{"compound": "ReRuFeAl", "space_group": "F-43m", "system": "on the lattice of MnRuFeAl", "method": "DFT-PBEsol", "net spin moment [μ_B/atom]": 0.4}
{"compound": "In4GaAlAs6", "space_group": "Cm", "method": "PBE0", "calculated smallest valence-to-conduction band gap at the same k-point [eV]": 1.353}
{"compound": "C20H12As4S4", "space_group": "C2/c", "method": "DFT (LDA)", "remark": "doubtful: it includes the strain energy of another functional's geometry", "formation energy from the elements [eV atom⁻¹]": 0.1}
{"compound": "Au5ScS4", "space_group": "P-1", "method": "evGW0@r²SCAN", "calculated smallest valence-to-conduction band gap at the same k-point [eV]": 1.412}
{"compound": "MgSrCaFeO6", "space_group": "F-43m", "method": "DFT-PBEsol", "lowest optical-branch frequency at the BZ center (negative for an imaginary mode) [cm^-1]": -230.7}
{"compound": "Y3InN2", "space_group": "P63/mmc", "system": "at 8 GPa", "method": "DFT-PBEsol", "volume per atom [A^3/atom]": 17}
{"compound": "ScHTeSe", "space_group": "Cmc21", "method": "r²SCAN0", "calculated band gap [eV]": 1.8}
{"compound": "CsAs4N3O6", "space_group": "P6/mmm", "system": "+3.6% shear strain between [1-100] and [11-20]", "method": "GAM", "electron effective mass m* [m0]": 0.46}